Simulation summary

* rhombohedral Ti10Hg7N6 [R3m]: DFT (r2SCAN) magnetic moment 0.00 μB/atom
* rhombohedral Na2Ba2O3 [R-3m]: r2SCAN+rVV10 calculated least direct gap 3.48 eV
* triclinic Hf2Zr4SiBr12 [P-1]: r2SCAN+rVV10 volume 27.0 Å³/atom
* monoclinic K4Sc2S5 [P21/c]: r2SCAN+rVV10 bulk modulus 35 GPa
* LuHfN2 [I41/amd]: DFT (r2SCAN) density 12.92 g/cm³, energy above competing phases 25 meV/atom, cohesive energy 7.07 eV/atom, states at Fermi level 0.22 per eV per atom
* hexagonal KMg3AsTe2 [P63/mmc]: DFT (r2SCAN) density 3.43 g/cm³, energy above competing phases -10 meV/atom, cohesive energy 2.96 eV/atom
* hexagonal LaAlSi [P-6m2]: DFT (r2SCAN) magnetic moment 0.00 μB/atom
* tetragonal Cu2BeGeSe4 [I-42m]: DFT (r2SCAN) magnetic moment 0.00 μB/atom
* triclinic Ag4SnGe3P4H12I8Br4 [P1]: HSEsol formation energy -0.29 eV/atom
* trigonal Tl2Ca(CN2)2 [P-3m1]: hybrid DFT (HSE06) calculated band gap 2.87 eV
* orthorhombic Ti15Ga5Sn4 [Cmcm]: DFT (r2SCAN) bulk modulus 113 GPa
* LaBiGa2O6 [Cmc21], (110) surface: DFT (r2SCAN) ionization potential 6.29 eV
* SrLaAlTiO6 [P4bm]: DFT (r2SCAN) bulk modulus 195 GPa
* TaZnGa2 [Cmmm], (111) surface: DFT (PBEsol) work function 4.52 eV
* trigonal PtTe2 [P-3m1]: r2SCAN+D4 density 9.91 g/cm³, energy above competing phases -81 meV/atom, states at Fermi level 0.40 per eV per atom [experiment: density 10.16 g/cm³ (moncheite)]
* Hf9Si8N16 [P-31m]: DFT (r2SCAN) formation energy -1.40 eV/atom
* triclinic MgHfGe3O9 (1-10) surface [P-1]: DFT (r2SCAN) surface energy 1.24 J/m2
* tetragonal TlCu2O4 (101) surface [I41/a]: r2SCAN+U+rVV10 (remark: may be polar) surface energy 1.48 J/m2
* rhombohedral Ga7Se10 [R32]: r2SCAN+rVV10 density 4.98 g/cm³, energy above competing phases 3 meV/atom, cohesive energy 3.53 eV/atom
* triclinic Sr7MnTaW7O32 [P1]: r2SCAN+U+rVV10 formation energy -2.76 eV/atom
* monoclinic GdAg12Cd5AlSn5Te12Se12 [C2]: r2SCAN+rVV10 (remark: the magnetic order is undecided) largest atomic moment 6.98 μB, magnetisation 0.06 T, lead of parallel spins over the best other order 0.0 meV per magnetic atom
* monoclinic ZrP2 [C2/m]: DFT (r2SCAN) bulk modulus 100 GPa
* orthorhombic Ca2PbSnSe4 [Imm2]: hybrid DFT (HSE06) calculated band gap 0.78 eV
* trigonal LaBiHfO6 [P312]: hybrid DFT (HSE06) calculated band gap 3.45 eV